- an N dangling bond (backed by three Al) with added F near the interface of Al2O3 on Al0.25Ga0.75N(0001), 1.3 Å into the Al0.25Ga0.75N from interface 2, the N face, (000-1), of Al0.25Ga0.75N against Al2O3: HSE06 (remark: one site in one model; the site was built around H, so may be tight; a lower structure may be missing; not checked against measurements) binding energy of F relative to a free F atom (positive if bound), charge state 0 before and after binding 2.30 eV, binding energy with respect to free atomic fluorine (positive if favorable) for a Fermi level at the Al₀.₂₅Ga₀.₇₅N valence band edge 1.63 eV
- an N dangling bond (backed by two Ga and one Al) with added F near the interface of Si3N4 on the polar faces of Al0.25Ga0.75N, 1.1 Å into the Al0.25Ga0.75N from interface 2, the N face, (000-1), of Al0.25Ga0.75N against Si3N4: HSE06 (remark: one site in one model; the site was built around H, so may be tight; a lower structure may be missing; the passivant doesn't stay bonded at the defect; the defect moves or rebonds away from this site; not checked against measurements) binding energy of F relative to a free F atom (positive if bound), charge state -1 before and after binding 2.10 eV, F removal energy referenced to the free atom at EF = Ev + Eg of Al₀.₂₅Ga₀.₇₅N (positive if bound) 3.84 eV
- a Si dangling bond (backed by three Si) with added F near the interface of SiO2 on Si0.75Ge0.25(001) strained to Si, 0.8 Å into the Si0.75Ge0.25 from interface 2: r²SCAN (remark: one site in one model; the site was built around H, so may be tight; a lower structure may be missing; not checked against measurements) binding energy of F relative to a free F atom (positive if bound), charge state 0 before and after binding 5.66 eV, binding energy with respect to free atomic fluorine (positive if favorable) for a Fermi level at the Si₀.₇₅Ge₀.₂₅ valence band edge 5.66 eV, F binding energy relative to the gas-phase atom (positive when bound, EF midway between the VBM and CBM of Si₀.₇₅Ge₀.₂₅) 5.66 eV, F removal energy referenced to the free atom at EF = Ev + Eg of Si₀.₇₅Ge₀.₂₅ (positive if bound) 5.52 eV
- an O vacancy with added F near the interface of Al2SiO5 on GaN(0001), 0.8 Å into the amorphous Al2SiO5 from interface 1, the Ga face, (0001), of GaN against Al2SiO5: r²SCAN (remark: one site in one model; a lower structure may be missing; not checked against measurements) binding energy with respect to free atomic fluorine (positive if favorable) for a Fermi level at the GaN valence band edge 4.48 eV, F binding energy relative to the gas-phase atom (positive when bound, EF midway between the VBM and CBM of GaN) 5.66 eV
- an O vacancy with added F near the interface of amorphous La2O3 on amorphous SiO2, 0.5 Å into the amorphous La2O3 from interface 1: HISS (remark: one site in one model; includes a wider rearrangement of the stack; not checked against measurements) binding energy of F relative to a free F atom (positive if bound), charge state 0 before and after binding 4.48 eV, F binding energy with EF at the conduction band edge of a-La₂O₃ (free-atom reference, positive = bound) 6.99 eV
- C on O's site with added F near the interface of amorphous SiO2 on amorphous InGaZnO4, 4.0 Å into the amorphous InGaZnO4 from interface 1: r²SCAN (remark: one site in one model; includes a wider rearrangement of the stack; an unsure charge correction; not checked against measurements) binding energy of F relative to a free F atom (positive if bound), charge state +5 before and after binding 6.43 eV, energy required to remove the F atom to a free atom, with the Fermi level at the VBM of amorphous InGaZnO₄ 3.42 eV, Eb(F) at EF = midgap of a-InGaZnO₄ (vs. free F atom, Eb > 0 means bound) 4.18 eV, F binding energy with EF at the conduction band edge of a-InGaZnO₄ (free-atom reference, positive = bound) 4.74 eV